Calculated properties

Crystal, System, Method, Remark, Thermochemical reaction threshold ΔE(0 K) [eV]
gas-phase dissociative ionization e⁻ + GaH3(thf) → GaH2(thf)⁺ + H + 2 e⁻, thf: tetrahydrofuran, PBE0-D3(BJ)//ωB97X-D3(BJ), not checked against measurements, 8.64
the gas-phase dissociative ionization e⁻ + SiH3O → Si(O)H2 + H⁺ + 2 e⁻, parent molecule: siloxy radical, r2SCAN-D4//ωB97X-D3(BJ), not checked against measurements, 14.99
gas-phase ion-pair formation e⁻ + Ti(NH2)3(NMe2) → Ti(NH2)2(NMe2)⁺ + NH2⁻ + e⁻, -, B2GP-PLYP-D3(BJ)//ωB97X-D3(BJ), not checked against measurements, 9.02
gas-phase ion-pair formation e⁻ + W(CO)4(CNMe) → W(CO)4⁺ + CNMe⁻ (as loosely held pieces) + e⁻, CNMe: methyl isocyanide, r2SCAN-D4//ωB97X-D3(BJ), not checked against measurements, 10.74
dissociative electron attachment to gas-phase SnCl3(OAc) forming OAc⁻ and SnCl3, -, PBE0-D3(BJ)//ωB97X-D3(BJ), not checked against measurements, 0.35
the gas-phase dissociative ionization e⁻ + CrOCl4 → CrOCl3⁺ + Cl + 2 e⁻, -, PBE0-D3(BJ)//ωB97X-D3(BJ), not checked against measurements; the double hybrid and the other functionals disagree, 10.80
the gas-phase dissociative electron attachment e⁻ + Ta(NEtMe)3 → Ta(NEtMe)2 + NEtMe⁻, -, r2SCAN-D4//ωB97X-D3(BJ), not checked against measurements, 2.93
the gas-phase dissociative electron attachment e⁻ + MoCl3Br2 → MoCl3Br + Br⁻, -, ωB97M-V//ωB97X-D3(BJ), not checked against measurements, -2.24
gas-phase ion-pair formation e⁻ + Me-amd → CH3NC(CH3)N⁺ (rearranged) + CH3⁻ + e⁻, "parent molecule: the neutral radical of the N,N'-dimethylacetamidinato ligand", ωB97M-V//ωB97X-D3(BJ), not checked against measurements, 9.76
gas-phase negative ion formation via e⁻ + AgCl(N2) → Ag(N2)⁻ + Cl, -, B2GP-PLYP-D3(BJ)//ωB97X-D3(BJ), not checked against measurements, 2.48
gas-phase negative ion formation via e⁻ + CoFCl2 → CoCl2⁻ + F, -, CCSD(T)//ωB97X-D3(BJ), not checked against measurements, 0.41
gas-phase dissociative electron attachment e⁻ + GeMe2(OH)2 → GeMe2(OH) + OH⁻, -, B2GP-PLYP-D3(BJ)//ωB97X-D3(BJ), not checked against measurements, 2.87
gas-phase dissociative electron attachment e⁻ + Zr(NEt2) → Zr⁻ + NEt2, -, B2GP-PLYP-D3(BJ)//ωB97X-D3(BJ), not checked against measurements; a ground state's spin is unsure; an atom's spin-orbit lowering may be too small, 3.31
AlH2⁻ formation through loss of neutral SiH3 in DEA to gaseous AlH2(SiH3), -, r2SCAN-D4//ωB97X-D3(BJ), not checked against measurements, 1.81
gas-phase ion-pair formation e⁻ + Zr(CH2SiMe3)Cl3 → ZrCl3⁻ + CH2SiMe3⁺ (rearranged) + e⁻, -, PBE0-D3(BJ)//ωB97X-D3(BJ), not checked against measurements; a ground state's spin is unsure, 8.23
F-atom loss on electron ionization of gaseous RhF(OH) (products: Rh(OH)⁺ + F + 2 e⁻), -, CCSD(T)//ωB97X-D3(BJ), not checked against measurements; a ground state's spin is unsure, 12.80
gas-phase ion-pair formation e⁻ + TaMe5 → TaMe4⁺ + CH3⁻ + e⁻, -, PBE0-D3(BJ)//ωB97X-D3(BJ), not checked against measurements, 7.98
gas-phase ion-pair formation e⁻ + Cu(acac)(C2H4) → Cu(C2H4)⁺ + acac⁻ + e⁻, acac: acetylacetonato, ωB97M-V//ωB97X-D3(BJ), not checked against measurements, 7.78
gas-phase dissociative ionization e⁻ + Ti(NH2)2(NMe2)2 → Ti(NH2)2(NMe2)⁺ + NMe2 + 2 e⁻, -, PBE0-D3(BJ)//ωB97X-D3(BJ), not checked against measurements, 9.14
the gas-phase ion-pair formation e⁻ + GeF4 → GeF3⁺ + F⁻ + e⁻, -, B2GP-PLYP-D3(BJ)//ωB97X-D3(BJ), not checked against measurements, 12.01
the gas-phase ion-pair formation e⁻ + GaMe(OtBu) → Ga(OtBu)⁺ + CH3⁻ + e⁻, -, B2GP-PLYP-D3(BJ)//ωB97X-D3(BJ), not checked against measurements, 9.69
gas-phase negative ion formation via e⁻ + V(O)H3 → VH3⁻ + O, -, r2SCAN-D4//ωB97X-D3(BJ), not checked against measurements, 5.18
gas-phase dissociative electron attachment e⁻ + Mo(O)MeCl → MoOCl + CH3⁻, -, CCSD(T)//ωB97X-D3(BJ), not checked against measurements; some of this molecule's thresholds have a large triples correction, 2.71
the gas-phase dissociative ionization e⁻ + TeO2(OH) → TeO2 + OH⁺ + 2 e⁻, -, ωB97M-V//ωB97X-D3(BJ), not checked against measurements, 14.64
the gas-phase dissociative electron attachment e⁻ + C2HF → C2H + F⁻, parent molecule: fluoroacetylene, CCSD(T)//ωB97X-D3(BJ), not checked against measurements, 2.18
gas-phase dissociative electron attachment e⁻ + Zr(MeCp)Me(OMe) → Zr(MeCp)Me + OCH3⁻, -, r2SCAN-D4//ωB97X-D3(BJ), not checked against measurements, 3.51
the gas-phase dissociative electron attachment e⁻ + TaH2Cl → TaH2 + Cl⁻, -, PBE0-D3(BJ)//ωB97X-D3(BJ), not checked against measurements; a ground state's spin is unsure, 1.67
gas-phase dissociative ionization e⁻ + SiCpF3 → SiF3 + Cp⁺ + 2 e⁻, -, PBE0-D3(BJ)//ωB97X-D3(BJ), not checked against measurements, 11.59
gas-phase dissociative ionization e⁻ + Y(vinyl)Cl2 → YCl2⁺ + C2H3 + 2 e⁻, -, B2GP-PLYP-D3(BJ)//ωB97X-D3(BJ), not checked against measurements, 10.09
O-atom loss on electron ionization of gaseous ZrOBr2 (products: ZrBr2⁺ + O + 2 e⁻), -, ωB97M-V//ωB97X-D3(BJ), not checked against measurements, 14.71
the gas-phase dissociative electron attachment e⁻ + IrMeF3 → IrF3⁻ + CH3, -, ωB97M-V//ωB97X-D3(BJ), not checked against measurements; a ground state's spin is unsure, -0.85
the gas-phase dissociative ionization e⁻ + MoH2Cl → MoHCl + H⁺ + 2 e⁻, -, r2SCAN-D4//ωB97X-D3(BJ), not checked against measurements, 16.08